First-principles data

Zn5SeTe4 (I-4m2), (100) surface, 8.5 Å thin film by vdW-DF2 → ionization potential 5.49 eV